Calculations on SrCdO2 (Pnma) with Boltzmann transport at a constant relaxation time (r2SCAN's bands fitted to HSE06's, with spin-orbit coupling) yield a thermoelectric power factor (PF) anisotropy ratio, best/worst axis, with electron doping optimized for the best axis (T = 600 K) of 1.1, a best-to-worst-axis S²σ ratio at 600 K, at the hole concentration that maximizes the best-axis S²σ of 27.7 and a Fermi surface complexity factor at a hole concentration of 10²¹ cm⁻³ and 600 K of 2.9.